a-HfO2 surface covered with fluorine at 6.7 atoms/nm², reaction Ru(tmm)(CO)3 → Ru(tmm)(CO)2* + CO (Ru(tmm)(CO)3 = tricarbonyl(trimethylenemethane)ruthenium) at a full inhibitor layer of aniline (bound by aniline → aniline*; 3.3 per nm²), less one molecule per cell,, 1.19 nm² periodic slab model; rev-vdW-DF2//r2SCAN+rVV10 (remark: not checked against measurements; one patch of a glass that a learned potential made; the slab has a lower form); transition-state energy referenced to the reactants at infinite separation: 1.32 eV; E_a from the adsorbed state: 1.96 eV; change in transition-state energy on inhibition, inhibited minus uninhibited, most favourable site on each surface: 0.42 eV; reaction energy from the separated reactants to the adsorbed products: 1.08 eV; E(separated products) − E(separated reactants): 1.35 eV